Simulation summary

## Be3ZnSe4 in P-43m, at 10 GPa
PET-OMat-S (machine-learned potential) results
remark: without LO-TO splitting
highest zone-center phonon: 612 cm⁻¹

## stannite Cu2CdSiTe4 in I-42m, (001) biaxial strain, ε_∥ = +1.5%, ε_⊥ = 0
B3LYP+SOC results
remark: without LO-TO splitting
highest zone-center phonon: 329 cm⁻¹